[G0W0@ωB97X-D3(BJ)//ωB97X-D3(BJ)] gaseous InMe2(O2CH), name: (formato)dimethylindium (remark: not checked against measurements): ionization energy of occupied level 14, counted from the highest, degenerate levels grouped = 30.3 eV, ionization energy of occupied level 15, counted from the highest, degenerate levels grouped = 33.2 eV
[ωB97X-D3(BJ)] the gas-phase abstraction Ga(C2H5)3 + F → Ga(C2H4)(C2H5)2 + HF: Δ_rS(298 K, 1 bar) = 12.9 J/(mol K), ZPE contribution to the enthalpy of reaction = -7.2 kJ mol⁻¹
[LAK on r2SCAN geometries] amorphous In-Zn mixed oxide with a molar In-to-Zn ratio of 5:1, O atom (bonded to 3 In at 2.13 to 2.17 Å), quenched sample no. 6, free of defects (remark: such values missed their lab check; a learned potential made the glass): ¹⁷O NMR quadrupolar coupling parameter C_Q = 2.88 MHz
[RPBE on r2SCAN geometries] uncovered (-111) face of HfO2 in the monoclinic phase, one impact of a neutral 25 eV Ar atom, polar angle 75° from the surface normal, flight line 1.67 Å from Hf 0.9 Å down from the top and 1.94 Å from O 0.4 Å down from the top, slab temperature 0 K, taken at the force maximum on the projectile (remark: not checked against measurements; one trajectory, not a mean): E_pot relative to the resting slab plus the isolated projectile = 4.23 eV
[rev-vdW-DF2] reaction Al(CH3CH(CH2)CH3)(hfac)* → Al(CH3CH(CH2)CH3)* + hfac* on Al/Cu-terminated η2-CuAl(001) (axes b < c < a), hfac: hexafluoroacetylacetonate (remark: this method missed its lab check; a lower path, on which other bonds change too, may exist; further bonds break past the saddle): forward activation barrier from the adsorbed reactant = 1.84 eV
[RPBE on r2SCAN geometries] CoSi2 (Fm-3m), vacancy-mediated migration of nickel, begun from Ni on an Si site and an Si vacancy, lowest pair configuration with Ni relocated to an Co site (remark: the same calculation in r2SCAN missed its lab check; an upper bound; a lower path may be missing): activation energy for diffusion with a frozen-in vacancy concentration = 1.27 eV
[RPBE//rev-vdW-DF2] CH2OH(ads) on Ir(211) (1.6 CH3C5H4/nm² preadsorbed), cell cross-section 1.82 nm^2 (remark: the same calculation in rev-vdW-DF2 missed its lab check on clean surfaces): ΔE_form with CH4, H2O and H2 gases as the energy reference = 1.18 eV
[r2SCAN on PBEsol geometries] Sc2Al with an amorphous structure, from a melt-quench simulation (remark: a learned potential made the glass): Sc share of the Fermi-level PDOS (approx.) = 96 %, Al share of the Fermi-level PDOS (approx.) = 4 %